SrPb5Te6 in C2/m, -1.5% biaxial strain in the (001) plane / GGA-PBEsol / ΔE vs. the undeformed cell 2.697 meV per atom / average in-plane stress (tensile positive) -0.847 GPa
hexagonal W3GaC2 in P6_3/mmc / AM05 (remark: doubtful: it includes the strain energy of another functional's geometry) / ΔEf 0.12 eV/atom
monoclinic Y5Mo2O12 in C2/m, uniaxial [100] strain of +1.5% / HSE06 / calculated band gap 1.31 eV
CsBrF2 in R-3m / GGA-PBEsol / elastic modulus C11 19.20 GPa / elastic modulus C12 11.88 GPa / elastic modulus C13 11.08 GPa / elastic modulus C33 15.14 GPa / elastic modulus C44 -1.00 GPa
AgMnZnAsTe4 in I-4 / GGA-PBEsol / cell volume per atom 30.6 Å³/atom
trigonal In3As2Sb in P-3m1, uniaxial strain ∥ [0001]: +2.4%, transverse dimensions constant / MS-B86bl / electronic DOS in a window of about ±0.2 eV centered on the Fermi energy 0.487 states/eV per atom
YOs2GeP in I4mm / r²SCAN / cell volume per atom 16.7 Å³/atom
cubic Ca3ZnO in Pm-3m / HSE06 / electronic DOS in a window of about ±0.2 eV centered on the Fermi energy 0.440 states/eV per atom
rhombohedral GeSnSTe in R3m / r²SCAN / cell volume per atom 26.8 Å³/atom
Cd4Ag4Bi3Sb in I4mm / GGA-PBEsol / bulk modulus B 65 GPa
cubic BiAuF6 in Fm-3m / r²SCAN (remark: doubtful: it includes the strain energy of another functional's geometry) / ΔEf -1.68 eV/atom
cubic HfFeRhIn in F-43m / MACE-MPA-0 (machine-learned potential) / bulk modulus B 148 GPa
36H-carborundum, shear strain of +6.75% between the [0001] and [11-20] directions / GGA-PBEsol (remark: doubtful: the result may have an error that comes from the set-up or the analysis) / mh* (harmonic average over directions) 1.077 m₀; vs measured: unstrained SiC (phase not stated): hole mass = 1 m_e
Nb4Ga2BC in P-31m / PET-OMAD-S (machine-learned potential) / cell volume per atom 14.5 Å³/atom
triclinic SrCaSi4O10 in P1 / r²SCAN / mass per unit volume 4.004 g/cm3 / average nearest-neighbor distance 1.745 Å / unit-cell parameter a 5.334 Å / b lattice parameter 5.340 Å / unit-cell parameter c 6.584 Å / Si-site bond distance averaged over the first neighbor shell 1.742 Å
Ti3ZrRu4 in C2/m, on the lattice of Hf3ZrRu4 / HSEsol / calculated band gap 0.00 eV